First-principles data

| compound | case | method | remark | result |
|---|---|---|---|---|
| w-AlN | ε_biax = -2%, (0001) film, single ferroelectric domain | LDA | not checked against measurements | stiffness coefficient C11 434 GPa; stiffness coefficient C12 174 GPa; stiffness coefficient C13 116 GPa; stiffness coefficient C33 432 GPa; stiffness coefficient C44 107 GPa |
| polar orthorhombic (Pca21) Hf0.5Zr0.5O2 with Ti on 18.8% of the cation sites | stress-free, one Hf13Zr13Ti6O64 SQS, monodomain, 1 = long axis, 3 = polarization direction with fluorite as the nonpolar reference | PBEsol | not checked against measurements | stiffness coefficient C11 246 GPa; stiffness coefficient C22 351 GPa; stiffness coefficient C33 341 GPa; stiffness coefficient C23 100 GPa; stiffness coefficient C13 49 GPa; stiffness coefficient C12 82 GPa |
| wurtzite GaN with Mg on 8.33% of the cation sites and Hf on 8.33% of the cation sites | (0001) film at -2% biaxial strain, one quasi-random Ga40Mg4Hf4N48 cell, single domain | r2SCAN+rVV10 | not checked against measurements | stiffness coefficient C11 351 GPa; stiffness coefficient C12 161 GPa; stiffness coefficient C13 116 GPa; stiffness coefficient C33 365 GPa; stiffness coefficient C44 79 GPa |
| polar orthorhombic (Pca21) Hf0.5Zr0.5O2 with Ge on 18.8% of the cation sites | stress-free, one Hf13Zr13Ge6O64 SQS, monodomain, 1 = long axis, 3 = polarization direction with fluorite as the nonpolar reference | LDA | not checked against measurements | stiffness coefficient C11 257 GPa; stiffness coefficient C22 348 GPa; stiffness coefficient C33 377 GPa; stiffness coefficient C23 139 GPa; stiffness coefficient C13 92 GPa; stiffness coefficient C12 113 GPa |
| wurtzite AlN co-doped with Be (16.7% of cation sites) and Hf (16.7% of cation sites) | zero stress, one Al32Be8Hf8N48 special quasirandom structure (SQS), single-domain | r²SCAN | not checked against measurements | stiffness coefficient C11 310 GPa; stiffness coefficient C12 135 GPa; stiffness coefficient C13 128 GPa; stiffness coefficient C33 268 GPa; stiffness coefficient C44 109 GPa |
| polar o-phase of Hf0.5Zr0.5O2 (Pca2₁) | (001) film, +2% biaxial strain, Hf16Zr16O64 SQS cell, single domain, axis 1 = long axis, axis 3 ∥ P (fluorite reference) | r²SCAN | not checked against measurements | stiffness coefficient C11 223 GPa; stiffness coefficient C22 371 GPa; stiffness coefficient C33 359 GPa; stiffness coefficient C23 108 GPa; stiffness coefficient C13 58 GPa; stiffness coefficient C12 64 GPa |
| gallium-doped Hf0.75Zr0.25O2 in the polar Pca2_1 phase, Ga on 6.25% of cation sites with compensating V_O on 1.56% of O sites | stress-free, one Hf23Zr7Ga2O63 SQS, monodomain, 1 = long axis, 3 = polarization direction with fluorite as the nonpolar reference | r²SCAN | not checked against measurements | stiffness coefficient C11 321 GPa; stiffness coefficient C22 389 GPa; stiffness coefficient C33 399 GPa; stiffness coefficient C23 130 GPa; stiffness coefficient C13 95 GPa; stiffness coefficient C12 122 GPa |
| indium-doped wurtzite GaN (33.3% of cation sites) | (0001) thin film under +1% biaxial strain, one quasirandom Ga32In16N48 supercell, monodomain state | LDA | not checked against measurements | stiffness coefficient C11 293 GPa; stiffness coefficient C12 116 GPa; stiffness coefficient C13 97 GPa; stiffness coefficient C33 316 GPa; stiffness coefficient C44 78 GPa |
| wurtzite AlN with B on 25% of the cation sites | stress-free, one quasi-random Al36B12N48 cell, single domain | r²SCAN | not checked against measurements | stiffness coefficient C11 452 GPa; stiffness coefficient C12 149 GPa; stiffness coefficient C13 119 GPa; stiffness coefficient C33 404 GPa; stiffness coefficient C44 136 GPa |
| indium-doped ZrO2 in the polar Pca2_1 phase, In on 6.25% of cation sites with compensating V_O on 1.56% of O sites | (111) film, -2% biaxial strain, Zr30In2O63 SQS cell, single domain, axis 1 = long axis, axis 3 ∥ P (fluorite reference) | r2SCAN+rVV10 | not checked against measurements | stiffness coefficient C11 400 GPa; stiffness coefficient C22 391 GPa; stiffness coefficient C33 383 GPa; stiffness coefficient C23 137 GPa; stiffness coefficient C13 133 GPa; stiffness coefficient C12 171 GPa |
| ytterbium-doped wurtzite GaN (25% of cation sites) | zero stress, one Ga36Yb12N48 special quasirandom structure (SQS), single-domain | r2SCAN+rVV10 | not checked against measurements | stiffness coefficient C11 275 GPa; stiffness coefficient C12 136 GPa; stiffness coefficient C13 119 GPa; stiffness coefficient C33 255 GPa; stiffness coefficient C44 75 GPa |
| polar orthorhombic (Pca21) ZrO2 with Lu on 3.12% of the cation sites and Nb on 3.12% of the cation sites | stress-free, one Zr30LuNbO64 SQS, monodomain, 1 = long axis, 3 = polarization direction with fluorite as the nonpolar reference | HSE06 | not checked against measurements | stiffness coefficient C11 337 GPa; stiffness coefficient C22 398 GPa; stiffness coefficient C33 391 GPa; stiffness coefficient C23 128 GPa; stiffness coefficient C13 95 GPa; stiffness coefficient C12 128 GPa |
| beryllium-doped Hf0.5Zr0.5O2 in the polar Pca2_1 phase, Be on 3.12% of cation sites with compensating V_O on 1.56% of O sites | (111) film, 0% biaxial strain, Zr16Hf15BeO63 SQS cell, single domain, axis 1 = long axis, axis 3 ∥ P (fluorite reference) | r2SCAN+rVV10 | not checked against measurements | stiffness coefficient C11 365 GPa; stiffness coefficient C22 385 GPa; stiffness coefficient C33 374 GPa; stiffness coefficient C23 123 GPa; stiffness coefficient C13 108 GPa; stiffness coefficient C12 140 GPa |
| erbium-doped HfO2 in the polar Pca2_1 phase, Er on 12.5% of cation sites with compensating V_O on 3.12% of O sites | stress-free, one Hf28Er4O62 SQS, monodomain, 1 = long axis, 3 = polarization direction with fluorite as the nonpolar reference | r²SCAN | not checked against measurements | stiffness coefficient C11 342 GPa; stiffness coefficient C22 385 GPa; stiffness coefficient C33 391 GPa; stiffness coefficient C23 132 GPa; stiffness coefficient C13 111 GPa; stiffness coefficient C12 142 GPa |
| polar orthorhombic (Pca21) Hf0.5Zr0.5O2 with In on 12.5% of the cation sites and Nb on 12.5% of the cation sites | stress-free, one quasi-random Hf12Zr12In4Nb4O64 cell, single domain, axis 1 the long one and 3 along the polarization as counted from fluorite | HSE06 | not checked against measurements | stiffness coefficient C11 245 GPa; stiffness coefficient C22 377 GPa; stiffness coefficient C33 371 GPa; stiffness coefficient C23 119 GPa; stiffness coefficient C13 58 GPa; stiffness coefficient C12 94 GPa |
| wurtzite GaN co-doped with Zn (16.7% of cation sites) and Ti (16.7% of cation sites) | (0001) thin film under +2% biaxial strain, one quasirandom Ga32Zn8Ti8N48 supercell, monodomain state | r2SCAN+rVV10 | not checked against measurements | stiffness coefficient C11 289 GPa; stiffness coefficient C12 115 GPa; stiffness coefficient C13 105 GPa; stiffness coefficient C33 277 GPa; stiffness coefficient C44 84 GPa |
| polar orthorhombic (Pca21) HfO2 with Nd on 6.25% of the cation sites and compensating vacancies on 1.56% of the O sites | (001) film at -2% biaxial strain, one quasi-random Hf30Nd2O63 cell, single domain, axis 1 the long one and 3 along the polarization as counted from fluorite | r2SCAN+rVV10 | not checked against measurements | stiffness coefficient C11 437 GPa; stiffness coefficient C22 386 GPa; stiffness coefficient C33 413 GPa; stiffness coefficient C23 145 GPa; stiffness coefficient C13 141 GPa; stiffness coefficient C12 188 GPa |
| polar orthorhombic (Pca21) Hf0.5Zr0.5O2 with Te on 6.25% of the cation sites | stress-free, one quasi-random Hf15Zr15Te2O64 cell, single domain, axis 1 the long one and 3 along the polarization as counted from fluorite | r2SCAN+rVV10 | not checked against measurements | stiffness coefficient C11 373 GPa; stiffness coefficient C22 378 GPa; stiffness coefficient C33 370 GPa; stiffness coefficient C23 126 GPa; stiffness coefficient C13 115 GPa; stiffness coefficient C12 150 GPa |
| wurtzite GaN with Mg on 4.17% of the cation sites and Ta on 2.08% of the cation sites | stress-free, one quasi-random Ga45Mg2TaN48 cell, single domain | PBEsol | not checked against measurements | stiffness coefficient C11 329 GPa; stiffness coefficient C12 126 GPa; stiffness coefficient C13 95 GPa; stiffness coefficient C33 356 GPa; stiffness coefficient C44 87 GPa |
| wurtzite GaN with Sc on 8.33% of the cation sites | stress-free, one quasi-random Ga44Sc4N48 cell, single domain | HSE06 | not checked against measurements | stiffness coefficient C11 343 GPa; stiffness coefficient C12 135 GPa; stiffness coefficient C13 106 GPa; stiffness coefficient C33 353 GPa; stiffness coefficient C44 94 GPa |
| wurtzite AlN co-doped with Zn (16.7% of cation sites) and Zr (16.7% of cation sites) | zero stress, one Al32Zn8Zr8N48 special quasirandom structure (SQS), single-domain | HSE06 | not checked against measurements | stiffness coefficient C11 315 GPa; stiffness coefficient C12 142 GPa; stiffness coefficient C13 122 GPa; stiffness coefficient C33 259 GPa; stiffness coefficient C44 95 GPa |
| scandium-doped wurtzite AlN (12.5% of cation sites) | zero stress, one Al42Sc6N48 special quasirandom structure (SQS), single-domain | HSE06 | - | stiffness coefficient C11 365 GPa; stiffness coefficient C12 145 GPa; stiffness coefficient C13 123 GPa; stiffness coefficient C33 306 GPa; stiffness coefficient C44 114 GPa |
| scandium-doped wurtzite AlN (33.3% of cation sites) | (0001) thin film under +2% biaxial strain, one quasirandom Al32Sc16N48 supercell, monodomain state | r²SCAN | not checked against measurements | stiffness coefficient C11 295 GPa; stiffness coefficient C12 135 GPa; stiffness coefficient C13 128 GPa; stiffness coefficient C33 166 GPa; stiffness coefficient C44 117 GPa |
| boron-doped wurtzite GaN (8.33% of cation sites) | zero stress, one Ga44B4N48 special quasirandom structure (SQS), single-domain | HSE06 | not checked against measurements | stiffness coefficient C11 388 GPa; stiffness coefficient C12 138 GPa; stiffness coefficient C13 102 GPa; stiffness coefficient C33 416 GPa; stiffness coefficient C44 107 GPa |
| wurtzite ZnO with Cd on 33.3% of the cation sites | stress-free, one quasi-random Zn32Cd16O48 cell, single domain | r²SCAN | not checked against measurements | stiffness coefficient C11 177 GPa; stiffness coefficient C12 117 GPa; stiffness coefficient C13 106 GPa; stiffness coefficient C33 174 GPa; stiffness coefficient C44 29 GPa |
| polar orthorhombic (Pca21) ZrO2 with Ge on 3.12% of the cation sites and Ti on 3.12% of the cation sites | stress-free, one Zr30GeTiO64 SQS, monodomain, 1 = long axis, 3 = polarization direction with fluorite as the nonpolar reference | PBEsol | not checked against measurements | stiffness coefficient C11 302 GPa; stiffness coefficient C22 355 GPa; stiffness coefficient C33 358 GPa; stiffness coefficient C23 117 GPa; stiffness coefficient C13 88 GPa; stiffness coefficient C12 112 GPa |
| polar orthorhombic (Pca21) Hf0.5Zr0.5O2 with Ba on 3.12% of the cation sites and compensating vacancies on 1.56% of the O sites | (001) film at +2% biaxial strain, one quasi-random Zr16Hf15BaO63 cell, single domain, axis 1 the long one and 3 along the polarization as counted from fluorite | r²SCAN | not checked against measurements | stiffness coefficient C11 169 GPa; stiffness coefficient C22 329 GPa; stiffness coefficient C33 331 GPa; stiffness coefficient C23 95 GPa; stiffness coefficient C13 40 GPa; stiffness coefficient C12 39 GPa |
| wurtzite AlN co-doped with Ca (4.17% of cation sites) and Hf (4.17% of cation sites) | zero stress, one Al44Ca2Hf2N48 special quasirandom structure (SQS), single-domain | HSE06 | not checked against measurements | stiffness coefficient C11 366 GPa; stiffness coefficient C12 141 GPa; stiffness coefficient C13 117 GPa; stiffness coefficient C33 324 GPa; stiffness coefficient C44 112 GPa |
| wurtzite AlN co-doped with Zn (16.7% of cation sites) and Hf (16.7% of cation sites) | (0001) thin film under -3% biaxial strain, one quasirandom Al32Zn8Hf8N48 supercell, monodomain state | PBEsol | not checked against measurements | stiffness coefficient C11 328 GPa; stiffness coefficient C12 162 GPa; stiffness coefficient C13 127 GPa; stiffness coefficient C33 314 GPa; stiffness coefficient C44 70 GPa |
| polar orthorhombic (Pca21) Hf0.5Zr0.5O2 with La on 6.25% of the cation sites and Ta on 6.25% of the cation sites | stress-free, one Hf14Zr14La2Ta2O64 SQS, monodomain, 1 = long axis, 3 = polarization direction with fluorite as the nonpolar reference | LDA | not checked against measurements | stiffness coefficient C11 386 GPa; stiffness coefficient C22 394 GPa; stiffness coefficient C33 366 GPa; stiffness coefficient C23 139 GPa; stiffness coefficient C13 129 GPa; stiffness coefficient C12 163 GPa |
| polar o-phase of ZrO2 (Pca2₁) | (101) film, 0% biaxial strain, single domain, axis 1 = long axis, axis 3 ∥ P (fluorite reference) | LDA | not checked against measurements | stiffness coefficient C11 405 GPa; stiffness coefficient C22 394 GPa; stiffness coefficient C33 373 GPa; stiffness coefficient C23 133 GPa; stiffness coefficient C13 129 GPa; stiffness coefficient C12 167 GPa |
| wurtzite AlN co-doped with Ca (16.7% of cation sites) and Ti (16.7% of cation sites) | zero stress, one Al32Ca8Ti8N48 special quasirandom structure (SQS), single-domain | r2SCAN+rVV10 | not checked against measurements | stiffness coefficient C11 289 GPa; stiffness coefficient C12 135 GPa; stiffness coefficient C13 114 GPa; stiffness coefficient C33 243 GPa; stiffness coefficient C44 85 GPa |